Simulation summary

1. orthorhombic B4 Nb3 Ta3 [Amm2, no. 38]: DFT (r2SCAN) plasma frequency 4.66 eV, rms Fermi velocity 6.50 ×10⁵ m/s, resistivity times mean free path 15.3 ×10⁻¹⁶ Ω m², lowest plasma frequency 4.25 eV, highest plasma frequency 5.39 eV, resistivity times mean free path along best axis 11.8 ×10⁻¹⁶ Ω m²
2. monoclinic Cs1 Cu1 Lu1 Te3 [P21/m, no. 11]: r2SCAN+rVV10 plasma frequency 2.07 eV, rms Fermi velocity 3.66 ×10⁵ m/s, resistivity times mean free path 47.3 ×10⁻¹⁶ Ω m², lowest plasma frequency 0.16 eV, highest plasma frequency 2.78 eV, resistivity times mean free path along best axis 27.0 ×10⁻¹⁶ Ω m²
3. tetragonal Ag1 Cl7 Cs1 Pb2 [I-4m2, no. 119]: r2SCAN+rVV10 plasma frequency 2.08 eV, rms Fermi velocity 3.94 ×10⁵ m/s, resistivity times mean free path 48.7 ×10⁻¹⁶ Ω m², lowest plasma frequency 0.16 eV, highest plasma frequency 2.55 eV, resistivity times mean free path along best axis 32.5 ×10⁻¹⁶ Ω m²
4. tetragonal Ag2 Ga1 Ge1 Sr1 [I4mm, no. 107]: DFT (r2SCAN) plasma frequency 5.49 eV, rms Fermi velocity 8.27 ×10⁵ m/s, resistivity times mean free path 14.3 ×10⁻¹⁶ Ω m², lowest plasma frequency 4.71 eV, highest plasma frequency 6.80 eV, resistivity times mean free path along best axis 10.4 ×10⁻¹⁶ Ω m²
5. tetragonal B2 Ca2 Rh5 Zn1 [P4/mbm, no. 127]: DFT (r2SCAN) plasma frequency 4.17 eV, rms Fermi velocity 5.36 ×10⁵ m/s, resistivity times mean free path 15.8 ×10⁻¹⁶ Ω m², lowest plasma frequency 3.03 eV, highest plasma frequency 5.82 eV, resistivity times mean free path along best axis 8.25 ×10⁻¹⁶ Ω m²
6. orthorhombic Ca3 Si4 Zn4 [Immm, no. 71]: DFT (r2SCAN) plasma frequency 2.49 eV, rms Fermi velocity 5.47 ×10⁵ m/s, resistivity times mean free path 48.0 ×10⁻¹⁶ Ω m², lowest plasma frequency 1.25 eV, highest plasma frequency 3.58 eV, resistivity times mean free path along best axis 25.3 ×10⁻¹⁶ Ω m²
7. hexagonal Au1 Sc2 [P-62m, no. 189]: DFT (r2SCAN) plasma frequency 2.00 eV, rms Fermi velocity 2.35 ×10⁵ m/s, resistivity times mean free path 31.7 ×10⁻¹⁶ Ω m², lowest plasma frequency 1.86 eV, highest plasma frequency 2.06 eV, resistivity times mean free path along best axis 27.7 ×10⁻¹⁶ Ω m²
8. Co3ZnIn2 [P4/mmm]: DFT (r2SCAN) plasma frequency 3.09 eV, rms Fermi velocity 4.07 ×10⁵ m/s, resistivity times mean free path 21.9 ×10⁻¹⁶ Ω m², lowest plasma frequency 2.66 eV, highest plasma frequency 3.29 eV, resistivity times mean free path along best axis 19.0 ×10⁻¹⁶ Ω m²
9. orthorhombic La1 Pt2 Zn1 [Pmmn, no. 59]: DFT (r2SCAN) plasma frequency 4.51 eV, rms Fermi velocity 6.84 ×10⁵ m/s, resistivity times mean free path 17.3 ×10⁻¹⁶ Ω m², lowest plasma frequency 1.93 eV, highest plasma frequency 5.46 eV, resistivity times mean free path along best axis 12.3 ×10⁻¹⁶ Ω m²
10. hexagonal B2 Fe7 Y3 [P63/mmc, no. 194]: DFT (r2SCAN) plasma frequency 2.07 eV, rms Fermi velocity 2.29 ×10⁵ m/s, resistivity times mean free path 29.9 ×10⁻¹⁶ Ω m², lowest plasma frequency 2.02 eV, highest plasma frequency 2.17 eV, resistivity times mean free path along best axis 29.4 ×10⁻¹⁶ Ω m²
11. Ca8AgAu2 [Cm]: DFT (r2SCAN) plasma frequency 2.51 eV, rms Fermi velocity 3.17 ×10⁵ m/s, resistivity times mean free path 27.4 ×10⁻¹⁶ Ω m², lowest plasma frequency 2.35 eV, highest plasma frequency 2.67 eV, resistivity times mean free path along best axis 24.9 ×10⁻¹⁶ Ω m²
12. CuV2S4 [Fd-3m]: DFT (r2SCAN) plasma frequency 1.15 eV, rms Fermi velocity 1.33 ×10⁵ m/s, resistivity times mean free path 53.3 ×10⁻¹⁶ Ω m², spin polarisation of current 99 %
13. monoclinic As4 Hf2 Pd4 Zr1 [Pm, no. 6]: DFT (r2SCAN) plasma frequency 0.98 eV, rms Fermi velocity 2.81 ×10⁵ m/s, resistivity times mean free path 154 ×10⁻¹⁶ Ω m², lowest plasma frequency 0.72 eV, highest plasma frequency 1.12 eV, resistivity times mean free path along best axis 104 ×10⁻¹⁶ Ω m²
14. Sr4Pd3Zn [Pmm2]: DFT (r2SCAN) plasma frequency 3.20 eV, rms Fermi velocity 4.51 ×10⁵ m/s, resistivity times mean free path 25.6 ×10⁻¹⁶ Ω m², lowest plasma frequency 2.46 eV, highest plasma frequency 3.93 eV, resistivity times mean free path along best axis 18.4 ×10⁻¹⁶ Ω m²
15. cubic F19 Mg6 Sr4 [I23, no. 197]: DFT (r2SCAN) plasma frequency 2.06 eV, rms Fermi velocity 5.83 ×10⁵ m/s, resistivity times mean free path 67.1 ×10⁻¹⁶ Ω m²
16. tetragonal Am1 La4 N5 [I4, no. 79]: DFT (r2SCAN) plasma frequency 0.63 eV, rms Fermi velocity 1.73 ×10⁵ m/s, resistivity times mean free path 273 ×10⁻¹⁶ Ω m², lowest plasma frequency 0.57 eV, highest plasma frequency 0.66 eV, resistivity times mean free path along best axis 204 ×10⁻¹⁶ Ω m²
17. orthorhombic Al1 Ni1 Pd1 Pt1 [Pmmm, no. 47]: DFT (r2SCAN) plasma frequency 4.56 eV, rms Fermi velocity 4.42 ×10⁵ m/s, resistivity times mean free path 12.2 ×10⁻¹⁶ Ω m², lowest plasma frequency 4.16 eV, highest plasma frequency 5.18 eV, resistivity times mean free path along best axis 9.95 ×10⁻¹⁶ Ω m²
18. orthorhombic Ag5 Ge1 Y6 [Cmmm, no. 65]: DFT (r2SCAN) plasma frequency 2.96 eV, rms Fermi velocity 3.65 ×10⁵ m/s, resistivity times mean free path 21.9 ×10⁻¹⁶ Ω m², lowest plasma frequency 2.62 eV, highest plasma frequency 3.29 eV, resistivity times mean free path along best axis 17.8 ×10⁻¹⁶ Ω m²
19. orthorhombic Ga3 Sr3 Zn2 [Cmcm, no. 63]: DFT (r2SCAN) plasma frequency 2.79 eV, rms Fermi velocity 3.52 ×10⁵ m/s, resistivity times mean free path 25.1 ×10⁻¹⁶ Ω m², lowest plasma frequency 2.19 eV, highest plasma frequency 3.63 eV, resistivity times mean free path along best axis 16.0 ×10⁻¹⁶ Ω m²
20. tetragonal Ni2 Rh1 Sb1 [I-4m2, no. 119]: DFT (r2SCAN) plasma frequency 4.73 eV, rms Fermi velocity 4.11 ×10⁵ m/s, resistivity times mean free path 9.51 ×10⁻¹⁶ Ω m², lowest plasma frequency 3.98 eV, highest plasma frequency 5.94 eV, resistivity times mean free path along best axis 6.15 ×10⁻¹⁶ Ω m²
21. hexagonal Laves phase YRu2: DFT (r2SCAN) plasma frequency 3.88 eV, rms Fermi velocity 3.15 ×10⁵ m/s, resistivity times mean free path 11.3 ×10⁻¹⁶ Ω m², lowest plasma frequency 3.64 eV, highest plasma frequency 4.34 eV, resistivity times mean free path along best axis 8.11 ×10⁻¹⁶ Ω m²
22. Ta4PtC2 [Cmcm]: DFT (r2SCAN) plasma frequency 3.41 eV, rms Fermi velocity 4.14 ×10⁵ m/s, resistivity times mean free path 19.4 ×10⁻¹⁶ Ω m², lowest plasma frequency 2.36 eV, highest plasma frequency 4.69 eV, resistivity times mean free path along best axis 11.5 ×10⁻¹⁶ Ω m²
23. TaNbIr2 [P4/mmm]: DFT (r2SCAN) plasma frequency 7.60 eV, rms Fermi velocity 7.04 ×10⁵ m/s, resistivity times mean free path 6.37 ×10⁻¹⁶ Ω m², lowest plasma frequency 7.55 eV, highest plasma frequency 7.69 eV, resistivity times mean free path along best axis 6.32 ×10⁻¹⁶ Ω m²
24. tetragonal Ir5 Mg2 P2 Zn1 [P4/mbm, no. 127]: DFT (r2SCAN) plasma frequency 4.05 eV, rms Fermi velocity 5.84 ×10⁵ m/s, resistivity times mean free path 18.9 ×10⁻¹⁶ Ω m², lowest plasma frequency 2.86 eV, highest plasma frequency 5.73 eV, resistivity times mean free path along best axis 9.93 ×10⁻¹⁶ Ω m²
25. tetragonal Al1 Nb1 Ru2 [P4/mmm, no. 123]: DFT (r2SCAN) plasma frequency 2.82 eV, rms Fermi velocity 5.71 ×10⁵ m/s, resistivity times mean free path 37.5 ×10⁻¹⁶ Ω m², lowest plasma frequency 2.34 eV, highest plasma frequency 3.59 eV, resistivity times mean free path along best axis 25.1 ×10⁻¹⁶ Ω m²
26. monoclinic Al6 Ge1 Hf2 [C2/m, no. 12]: DFT (r2SCAN) plasma frequency 4.60 eV, rms Fermi velocity 5.70 ×10⁵ m/s, resistivity times mean free path 14.4 ×10⁻¹⁶ Ω m², lowest plasma frequency 3.73 eV, highest plasma frequency 5.10 eV, resistivity times mean free path along best axis 11.8 ×10⁻¹⁶ Ω m²
27. orthorhombic Fe2 In1 Sc6 [Immm, no. 71]: DFT (r2SCAN) plasma frequency 1.56 eV, rms Fermi velocity 1.56 ×10⁵ m/s, resistivity times mean free path 36.4 ×10⁻¹⁶ Ω m², lowest plasma frequency 1.20 eV, highest plasma frequency 1.83 eV, resistivity times mean free path along best axis 28.4 ×10⁻¹⁶ Ω m²
28. hexagonal La1 Pt1 Si1 [P-6m2, no. 187]: DFT (r2SCAN) plasma frequency 4.41 eV, rms Fermi velocity 5.11 ×10⁵ m/s, resistivity times mean free path 14.4 ×10⁻¹⁶ Ω m², lowest plasma frequency 2.23 eV, highest plasma frequency 5.16 eV, resistivity times mean free path along best axis 10.9 ×10⁻¹⁶ Ω m²
29. Pr9Sb5O5 [P4/n]: r2SCAN+rVV10 plasma frequency 2.04 eV, rms Fermi velocity 3.95 ×10⁵ m/s, resistivity times mean free path 50.5 ×10⁻¹⁶ Ω m², lowest plasma frequency 1.06 eV, highest plasma frequency 2.38 eV, resistivity times mean free path along best axis 38.2 ×10⁻¹⁶ Ω m²
30. orthorhombic Al3 Ca2 Si4 [Cmc21, no. 36]: DFT (r2SCAN) plasma frequency 3.77 eV, rms Fermi velocity 5.81 ×10⁵ m/s, resistivity times mean free path 22.3 ×10⁻¹⁶ Ω m², lowest plasma frequency 2.50 eV, highest plasma frequency 4.59 eV, resistivity times mean free path along best axis 16.1 ×10⁻¹⁶ Ω m²
31. hexagonal Cu3 Dy1 Ga2 [P6/mmm, no. 191]: DFT (r2SCAN) plasma frequency 5.23 eV, rms Fermi velocity 6.38 ×10⁵ m/s, resistivity times mean free path 12.1 ×10⁻¹⁶ Ω m², lowest plasma frequency 5.01 eV, highest plasma frequency 5.66 eV, resistivity times mean free path along best axis 11.3 ×10⁻¹⁶ Ω m²
32. tetragonal Al2 Cr1 Ir2 Ni1 V2 [P-4m2, no. 115]: DFT (r2SCAN) plasma frequency 3.11 eV, rms Fermi velocity 3.10 ×10⁵ m/s, resistivity times mean free path 16.8 ×10⁻¹⁶ Ω m², lowest plasma frequency 2.89 eV, highest plasma frequency 3.51 eV, resistivity times mean free path along best axis 14.1 ×10⁻¹⁶ Ω m²